Q: What does PET-OMat-S (machine-learned potential) give for BaZn2AlSi in Fmm2?
A: The mean atomic volume is 22.0 Å³ per atom.

Q: What does PBEsol+DMFT give for WMoRuCo in Pmm2?
A: The largest paramagnetic-state d-shell local moment at long times is 0.246 μB, the highest instantaneous on-site magnetic moment of the d electrons is 1.772 μB and the mass enhancement m*/m is 1.226.